Calculated properties

When an adsorbed indium cluster of 2 atoms on clean GaAs(110) (most stable cluster geometry obtained, surface reaction not included) is calculated with rev-vdW-DF2 (remark: the same calculation in r2SCAN+rVV10 missed its lab check; the flat form isn't level), the energy per atom to break the cluster up completely into isolated adatoms on the surface is 0.15 eV, the energy to remove one atom from the cluster as an isolated adatom is 0.31 eV and the Eb/n relative to isolated gas-phase atoms (positive = bound) is 2.07 eV.

When a 2-atom Mn cluster on TiN(111) terminated by a complete F layer at the positions of the next N layer (most stable cluster geometry obtained, surface reaction not included) is calculated with r²SCAN+rVV10 (remark: this method missed its lab check; an idealized termination), the energy per atom to break the cluster up completely into isolated adatoms on the surface is 0.65 eV, the energy to remove one atom from the cluster as an isolated adatom is 1.31 eV and the Eb/n relative to isolated gas-phase atoms (positive = bound) is 0.80 eV.

We ran GGA-PBEsol on 5-atom manganese cluster on the (111) surface of iridium (most stable cluster geometry obtained, surface reaction not included) (remark: the same calculation in r2SCAN+rVV10 missed its lab check) and found that its energy per atom to break the cluster up completely into isolated adatoms on the surface is 0.14 eV, its energy to remove one atom from the cluster as an isolated adatom is 0.29 eV, its Eb/n relative to isolated gas-phase atoms (positive = bound) is 4.33 eV and its ΔE of fission into supported clusters of size 3 and 2 is 0.39 eV.